Computed values

1. Hf2CrN (R-3m): HSE06 lowest zone-center optical phonon frequency (negative if imaginary) 96.67 cm-1
2. PtPbSe (Pca2_1, No. 29): PBEsol formation enthalpy -0.37 eV/atom